DFT results

HSE06+SOC run on lanthanum indate in P63/mmc, conduction electrons finished: highest power factor normalised by the relaxation time at 300 K = 2.6 ×10¹⁰ W/(m K² s), highest power factor normalised by the relaxation time at 600 K = 7.4 ×10¹⁰ W/(m K² s), highest power factor normalised by the relaxation time at 900 K = 13 ×10¹⁰ W/(m K² s)
HSE06+SOC run on lanthanum zirconate in Fd-3m, free holes finished: highest power factor normalised by the relaxation time at 300 K = 27 ×10¹⁰ W/(m K² s), highest power factor normalised by the relaxation time at 600 K = 32 ×10¹⁰ W/(m K² s), highest power factor normalised by the relaxation time at 900 K = 31 ×10¹⁰ W/(m K² s)
r2SCAN+SOC run on BeZnS2 in Pmn21, conduction electrons finished: highest power factor normalised by the relaxation time at 300 K = 6.4 ×10¹⁰ W/(m K² s), highest power factor normalised by the relaxation time at 600 K = 21 ×10¹⁰ W/(m K² s), highest power factor normalised by the relaxation time at 900 K = 42 ×10¹⁰ W/(m K² s)
HSE06+SOC run on Sr3ScIrO6 in R-3c, holes (remark: The holes are so heavy that they may hop rather than move in bands, which the calculation assumes) finished: highest power factor normalised by the relaxation time at 300 K = 8.9 ×10¹⁰ W/(m K² s), highest power factor normalised by the relaxation time at 600 K = 7.2 ×10¹⁰ W/(m K² s), highest power factor normalised by the relaxation time at 900 K = 5.6 ×10¹⁰ W/(m K² s)
HSE06+SOC run on Zn2GeS4 in I-42m, electrons finished: highest power factor normalised by the relaxation time at 300 K = 9.7 ×10¹⁰ W/(m K² s), highest power factor normalised by the relaxation time at 600 K = 27 ×10¹⁰ W/(m K² s), highest power factor normalised by the relaxation time at 900 K = 41 ×10¹⁰ W/(m K² s)
HSE06+SOC run on low-temperature lithium arsenate, conduction electrons finished: highest power factor normalised by the relaxation time at 300 K = 3.1 ×10¹⁰ W/(m K² s), highest power factor normalised by the relaxation time at 600 K = 8.7 ×10¹⁰ W/(m K² s), highest power factor normalised by the relaxation time at 900 K = 16 ×10¹⁰ W/(m K² s)
r2SCAN+SOC run on ordered AgIn0.5Al0.5Se2 in I-4, free holes (remark: The undoped crystal's own electrons and holes change the coefficient by 10 μV/K or more up to 10¹⁸ per cm³ at 900 K, and the second set's often at heavier doping and lower temperature too. Those values hang on the gap, and on giving electrons and holes the same relaxation time. r2SCAN usually makes a gap too narrow. HSE06 gives these bands a gap of 1.57 eV) finished: (S²σ/τ)_max at T = 300 K subject to abs(S) ≥ 100 μV/K = 15 ×10¹⁰ W/(m K² s)
HSE06+SOC run on ordered Sn0.25Ge0.25Si0.5 in I-42d, conduction electrons finished: (S²σ/τ)_max at T = 300 K subject to abs(S) ≥ 100 μV/K = 15 ×10¹⁰ W/(m K² s), (S²σ/τ)_max at T = 600 K subject to abs(S) ≥ 100 μV/K = 71 ×10¹⁰ W/(m K² s)
r2SCAN+SOC run on ThSiO4 in P21/c, holes finished: highest power factor normalised by the relaxation time at 300 K = 7.5 ×10¹⁰ W/(m K² s), highest power factor normalised by the relaxation time at 600 K = 12 ×10¹⁰ W/(m K² s), highest power factor normalised by the relaxation time at 900 K = 14 ×10¹⁰ W/(m K² s)
HSE06 run on NdCdGa in P-62m, holes finished: highest power factor normalised by the relaxation time at 300 K = 2.3 ×10¹⁰ W/(m K² s), highest power factor normalised by the relaxation time at 600 K = 5.1 ×10¹⁰ W/(m K² s), highest power factor normalised by the relaxation time at 900 K = 5.5 ×10¹⁰ W/(m K² s)
r2SCAN+SOC run on VCuO4 in Imma, free holes (remark: The undoped crystal's own electrons and holes change the coefficient by 10 μV/K or more up to 10¹⁹ per cm³ at 600 K and up to 10²⁰ at 900 K, and the second set's often at heavier doping and lower temperature too. Those values hang on the gap, and on giving electrons and holes the same relaxation time. r2SCAN usually makes a gap too narrow. HSE06 gives these bands a gap of 1.88 eV) finished: highest power factor normalised by the relaxation time at 300 K = 15 ×10¹⁰ W/(m K² s), highest power factor normalised by the relaxation time at 600 K = 31 ×10¹⁰ W/(m K² s), highest power factor normalised by the relaxation time at 900 K = 43 ×10¹⁰ W/(m K² s)
HSE06+SOC run on PdPb2Cl6 in P21/c, conduction electrons (remark: The electrons are so heavy that they may hop rather than move in bands, which the calculation assumes) finished: highest power factor normalised by the relaxation time at 300 K = 8.1 ×10¹⁰ W/(m K² s), highest power factor normalised by the relaxation time at 600 K = 6.1 ×10¹⁰ W/(m K² s), highest power factor normalised by the relaxation time at 900 K = 4.5 ×10¹⁰ W/(m K² s)